Calculations on N on O's site next to interstitial Zn in wurtzite ZnO (space group P63mc) (charge +2, spin 1/2, about C1 symmetry, nucleus: Zn with 3 O at 1.88 to 2.04 Å, 1 N at 2.04 Å and 1 Zn at 2.51 Å, 2.04 Å from the atom with the most spin) with HSE (remark: the isotropic part lacks core polarization) yield an isotropic ⁶⁷Zn hyperfine coupling a of -16.0 MHz and an axial ⁶⁷Zn hyperfine coupling b (A∥ = a + 2b) of 2.13 MHz.

Calculations on a gallium–oxygen divacancy (Va_Ga–Va_O) in indium gallium zinc oxide (space group P2/m) (Ga and Zn ordered in rows, charge 0, spin 1/2, on the O site with 2 Ga and 2 Zn at a mean 1.99 Å, about C1 symmetry, nucleus: Zn with 4 O at 1.91 to 2.00 Å, 2.34 Å from the atom with the most spin) with r2SCAN on HSE06 geometries (remark: the isotropic part lacks core polarization) yield an isotropic ⁶⁷Zn hyperfine coupling a of -27.9 MHz and an axial ⁶⁷Zn hyperfine coupling b (A∥ = a + 2b) of 4.72 MHz.